First-principles data

When BaCrPu2N4 (No. 63) is calculated with DFT-r2SCAN, the volume is 15.9 Å³ per atom.